First-principles data

With PBEsol, we obtain for Li$_{2}$PbSiSe$_{4}$ (Pmm2) (at a pressure of 2 GPa) a volume of 20 Å³/atom.